Calculated properties

With PBEsol ΔSCF on r²SCAN+rVV10 geometries, we obtain for a Si atom (bonded to 4 F) of intact adsorbed SiF4 on pristine molybdenum (110) substrate (coverage = 0.89/nm2) (remark: its lab check passed, but had no case like this; at best metastable, as a reacted form is lower) a Si 2p3/2 core-level binding energy relative to EF (calibrated against one experimental peak) of 102.27 eV.
With HISS, we obtain for the fluorine-on-oxygen substitutional defect in amorphous indium-gallium-zinc oxide (In:Ga:Zn molar ratio of 1:1:4) (O site, pre-defect bonds 1.97/1.97 Å to Zn and 2.08/2.48 Å to In, EF = EC, vs. ½F2 and ½O2) (remark: a learned potential made the glass; not checked against measurements; one site in one model) an energy of formation for charge state +1 of -0.90 eV and an energy of formation for charge state -1 of 0.25 eV.
Calculations on a full inhibitor layer of hexafluoroacetylacetone (enol) (bound by Hhfac + OH* → C5HO2F6* + H2O) on amorphous Al2O3 surface with an OH density of 7.2 nm⁻² (inhibitor coverage 2.7 nm⁻² (molecules), 1.11 nm² cell) with r²SCAN+rVV10 (remark: this method missed its lab check on layers' densities and losses; one patch of a glass that a learned potential made; the slab has a lower form) yield a mean reaction energy, ΔE_rxn, per molecule of -0.64 eV and an adsorption reaction energy of the weakest-bound molecule in the layer (negative = exothermic) of 0.00 eV.
With r²SCAN+rVV10 + transition-state theory with a kT/h prefactor, we obtain for a Si dangling bond (backed by three Si, a model of the Pb1 centre) near the interface of SiO2 layer on Si(001) (0.6 Å into the Si from interface 2, total charge 0, reaction: Si-H + H′2 → Si-H′ + HH′) (remark: one path at one site in one model; the same calculation in HSE06 missed its lab check) a log10(kf/s⁻¹) with zero-point energy correction at 125 °C of -18.4, a log10(kf/s⁻¹) with zero-point energy correction at 400 °C of -5.4, a log10(k_rev/s⁻¹) with zero-point energy correction at 125 °C of -20.9 and a log10(k_rev/s⁻¹) with zero-point energy correction at 400 °C of -6.8.
With transition-state theory on optB88-vdW//r²SCAN+rVV10 (no better than guessing on published processes), we obtain for the initial uptake of tetrakis(dimethylamido)hafnium after the inhibitor (dimethylamino)trimethylsilane (100 Pa; a full layer wherever it stays) on bare W(110) versus 4H-SiC(0001), with one H on each top Si atom (partial pressure of the precursor: 10 Pa) (remark: r2SCAN+rVV10 missed its lab check on sticking probabilities; first steps on ideal surfaces, not a film's selectivity; this approach missed its lab check on selectivity; uptake on H-terminated SiC is rough; uptake on W(110) may be too high) a log10 of the uptake rate on W(110) over that on H-terminated SiC (150 °C) of 1.3, a log10 of the uptake rate on W(110) over that on H-terminated SiC (250 °C) of 0.8 and a log10 of the uptake rate on W(110) over that on H-terminated SiC (350 °C) of 0.5.
Calculations on a C atom (bonded to H and 2 C; one of 3 alike) of intact adsorbed benzaldehyde on bare (100) face of TiN (coverage = 0.86/nm2) with RPBE ΔSCF on r²SCAN+rVV10 geometries (remark: its lab check passed, but had no case like this) yield a C 1s core-level binding energy relative to EF (calibrated against one experimental peak) of 284.62 eV.
Calculations on an O atom (bonded to 1 Ga and 3 Zn; to 1 Ga and 2 Zn without the defect; 2.95 Å from the defect) at an O vacancy (charge +2; the missing O was bonded to 2 Ga and 2 Zn; nearest metals Ga at 2.1 Å, Zn at 2.4 Å, Zn at 2.8 Å, Ga at 3.0 Å and Zn at 3.4 Å) in gallium zinc oxide (amorphous, 1 Ga per 2 Zn) with HSE06 on r²SCAN geometries (remark: such values missed their lab check; a learned potential made the glass; includes a lasting rearrangement of the glass) yield a ¹⁷O QCC (C_Q) of -3.25 MHz.
Calculations on substitutional Ga in cubic diamond (C) with DFT-HSE06 (remark: not checked against measurements) yield a 0–0 transition energy for electron capture starting from charge state 0 of 4.28 eV, a Franck–Condon shift for electron capture at charge 0 of 0.24 eV, an avg. phonon energy (e⁻ capture at q = 0) of 137 meV, a lower-bound estimate of the Huang–Rhys parameter S for electron trapping in charge state 0 of 1.7, a configuration-coordinate crossing-point barrier for electron capture by the 0 charge state of 16.99 eV and an emission maximum assuming radiative electron capture by a center of charge 0 of 4.04 eV.
Calculations on the reaction Hf(NMe2)4 → HfC8H24N4* (in which the surface's N-Si bond parts; Hf(NMe2)4 = tetrakis(dimethylamido)hafnium) on amorphous Si3N4 with surface densities of 4.3 NH2 and 4.3 NH per nm² (surface cell area 1.16 nm², p = 10 Pa) with transition-state theory on rev-vdW-DF2//r²SCAN+rVV10 (remark: this method missed its lab check on sticking probabilities; its edge-sharing tetrahedra may be unusually reactive; one patch of a glass that a learned potential made; the adsorbed molecule has a nearly broken bond; the slab has a lower form; with estimated vibrations) yield a log10 k_fwd (k_fwd in s⁻¹, adsorbed reactant) at 250 °C of 1.2.
Calculations on the reaction Si-O + HF → Si-F + H-O of one molecule with one Si-O bond in phosphorus-doped oxide (PSG) with 1 P per 8 Si (Si32P4O74 cell) (attack at the Si of one SiO4 unit, 1.62 Å bond taken as typical, leaving O shared by 2 Si with a bridging angle of 148°) with r²SCAN+rVV10 (remark: the glass is a bond-switching model) yield a calculated Γ-point band gap of the cell before the molecule is introduced of 5.77 eV, a calculated Γ–Γ gap of the periodic cell at the reactant-complex geometry of 5.75 eV, a calculated E_LUMO − E_HOMO at Γ for the TS cell of 5.72 eV and a calculated supercell band gap at Γ in the product state of 5.73 eV.
Calculations on one Ga atom on a free-standing pristine HfS2 monolayer with the octahedral 1T structure (saddle-point geometry for through-sheet diffusion) with r²SCAN+rVV10 yield a deformation energy of the sheet of 5.76 eV.
Calculations on intact adsorbed WF6 on OH-terminated amorphous HfO2 (6.7 OH nm⁻²) (coverage = 0.84/nm2) with r²SCAN on r²SCAN+rVV10 geometries (remark: one small patch, and a learned potential made the glass; partly dissociated, with a bond stretched by over 18%; a bond of the surface opens) yield a vacuum-level shift upon adsorption (vs. the adsorbate-free surface) of 0.81 eV.
Calculations on Pt-substituted tetragonal MoSi2(112) (Si-terminated, one Si → Pt, site depth 2.5 Å) with rev-vdW-DF2 (remark: this method missed its lab check on pure metals) yield a ΔE_sub (Pt from Pt(s), Si to Si(s)) of 1.58 eV and a ΔE_seg (this site minus the equivalent site at 4.4 Å depth) of -0.54 eV.
Calculations on an In-site vacancy in CuAu-I ordered InGaAs2 (total magnetic moment 2 μB for q = -1 and 1 μB for q = -2) with HISS (remark: such values missed their lab check) yield a free-to-bound emission linewidth at 0 K (hole capture in charge state -2) of 0.09 eV.
Calculations on a Ga atom (bonded to 5 O; 3.67 Å from the defect) at an O vacancy holding two H (charge 0; as two H on metals; the missing O was bonded to 1 In and 2 Ga; nearest metals Ga at 2.1 Å, Ga at 2.4 Å, In at 2.5 Å, Ga at 2.9 Å and Ga at 3.3 Å) in amorphous In-Ga-Zn oxide (In:Ga:Zn = 1:4:1) with DFT-r2SCAN (remark: not checked against measurements; a learned potential made the glass; with the core hole its sign may differ) yield a Ga 1s BE shift (initial state only) vs. mean Ga BE of the defect-free film of -0.34 eV and an initial-state Ga 1s core-level binding energy shift relative to the same atom in the defect-free structure of 0.04 eV.
Calculations on a surface Ru atom (bonded to O and 9 Ru, and to O of the adsorbate; 1.1 Å below the adsorbate-free surface's top heavy atom) beside intact adsorbed Si(OEt)4 on Ru(0001) with one hcp-bound O atom per four top-layer Ru atoms (2×2 periodicity) (coverage = 0.99/nm2) with r²SCAN ΔSCF on r²SCAN+rVV10 geometries (remark: its lab check passed, but had no case like this) yield a Ru 3d5/2 core-level binding energy relative to EF (calibrated against one experimental peak) of 280.15 eV, a Ru 3d5/2 binding energy shift relative to the substrate peak of 0.16 eV, a Ru 3d5/2 initial-state shift vs. the substrate line of 0.22 eV and a core-hole screening contribution to the Ru 3d5/2 BE shift relative to the substrate signal of -0.06 eV.